Computed values

With DFT-r2SCAN, we obtain for interstitial Si at the Si core of the Lomer edge dislocation in SiC (F-43m) (Burgers vector 1/2⟨110⟩, line along ⟨110⟩, glide plane (001), core structure: 5/7 ring, one defect per 12.3 Å of line) (remark: not checked against measurements; an electronic state is unsure; the crystal between the cell's cores is strongly sheared) a transition level above the bulk valence band (+1/0, at the core) of 0.97 eV, a transition level above the bulk valence band (+3/+2, in the bulk) of 1.28 eV and a transition level above the bulk valence band (+2/0, in the bulk) of 1.42 eV.